Crystal, Space group, Theory, Result
Ta2Pd9Ga, P4/mmm, r²SCAN, Bader partial charge averaged over Ta sites 1.61 e; Bader partial charge averaged over Pd sites -0.42 e; Bader partial charge averaged over Ga sites 0.57 e
BaMgPt2Si2, P-3m1, r²SCAN, Bader partial charge averaged over Ba sites 1.31 e; Bader partial charge averaged over Mg sites 1.64 e; Bader partial charge averaged over Pt sites -1.78 e; Bader partial charge averaged over Si sites 0.30 e
Cu1 Mg7 O8, "P4/mmm, tetragonal", r²SCAN, Bader partial charge averaged over Cu sites 1.10 e; Bader partial charge averaged over Mg sites 1.74 e; Bader partial charge averaged over O sites -1.66 e
Rh2 Si2 Y3, "Pbcm, orthorhombic", r²SCAN, Bader partial charge averaged over Y sites 1.60 e; Bader partial charge averaged over Rh sites -1.56 e; Bader partial charge averaged over Si sites -0.85 e
Mg1 Ru1 Sn1 Zr1, "F-43m, cubic", r²SCAN, Bader partial charge averaged over Mg sites 1.56 e; Bader partial charge averaged over Zr sites 1.13 e; Bader partial charge averaged over Ru sites -1.84 e; Bader partial charge averaged over Sn sites -0.84 e
Au1 Pt4 Zn1, "P4/mmm, tetragonal", r²SCAN, Bader partial charge averaged over Pt sites -0.18 e; Bader partial charge averaged over Au sites 0.05 e; Bader partial charge averaged over Zn sites 0.68 e
Al1 Cu1 Sm1, "P-62m, hexagonal", r²SCAN, Bader partial charge averaged over Sm sites 1.36 e; Bader partial charge averaged over Cu sites -1.56 e; Bader partial charge averaged over Al sites 0.20 e
Cl6 Cs1 In1 Sn1, "P312, trigonal", r2SCAN+rVV10, Bader partial charge averaged over Cs sites 0.90 e; Bader partial charge averaged over In sites 1.76 e; Bader partial charge averaged over Sn sites 1.35 e; Bader partial charge averaged over Cl sites -0.67 e
Pd12 Sc1 Ti3, "P4/mmm, tetragonal", r²SCAN, Bader partial charge averaged over Sc sites 1.66 e; Bader partial charge averaged over Ti sites 1.59 e; Bader partial charge averaged over Pd sites -0.53 e
Al1 B1 Li2 O4, "P21/c, monoclinic", r²SCAN, Bader partial charge averaged over Li sites 0.90 e; Bader partial charge averaged over Al sites 2.57 e; Bader partial charge averaged over B sites 2.42 e; Bader partial charge averaged over O sites -1.70 e
B2 RhIn, -, r²SCAN, Bader partial charge averaged over Rh sites -0.69 e; Bader partial charge averaged over In sites 0.69 e
MnCr2NbO8, Cmmm, r2SCAN+U, Bader partial charge averaged over Mn sites 2.03 e; Bader partial charge averaged over Cr sites 2.02 e; Bader partial charge averaged over Nb sites 2.92 e; Bader partial charge averaged over O sites -1.12 e
Ag1 S8 Ti4, "F-43m, cubic", r²SCAN, Bader partial charge averaged over Ag sites 0.50 e; Bader partial charge averaged over Ti sites 1.85 e; Bader partial charge averaged over S sites -0.99 e
N, P42/mnm, r2SCAN+rVV10, Bader partial charge averaged over N sites 0.00 e
Sc3Zr2In3, Immm, r²SCAN, Bader partial charge averaged over Sc sites 1.25 e; Bader partial charge averaged over Zr sites 0.31 e; Bader partial charge averaged over In sites -1.46 e
RbLa2CuSe4, Cmcm, r2SCAN+rVV10, Bader partial charge averaged over Rb sites 0.81 e; Bader partial charge averaged over La sites 1.82 e; Bader partial charge averaged over Cu sites 0.34 e; Bader partial charge averaged over Se sites -1.20 e